Within HISS, a Si dangling bond (O_3≡Si•) near the nitrided SiO2/Si(110) interface (6.1 Å into the amorphous SiO2 from interface 1, total charge 0, reaction: Si• + H2 → Si-H + H) (remark: one path at one site in one model; the same calculation in HSE06 missed its lab check) is found to have a forward barrier of 0.47 eV, a reverse barrier of 0.21 eV and a reaction energy (final less initial state) of 0.25 eV.

Within HISS, an O vacancy near the interface of SiO2 on the (0001) and (000-1) faces of 4H-SiC (3.1 Å into the amorphous SiO2 from interface 1, the Si face, (0001), of 4H-SiC against SiO2, total charge 0, reaction: Si-Si + H2 → Si-H + H-Si) (remark: one path at one site in one model; not checked against measurements) is found to have a forward barrier of 1.93 eV, a reverse barrier of 2.81 eV and a reaction energy (final less initial state) of -0.89 eV.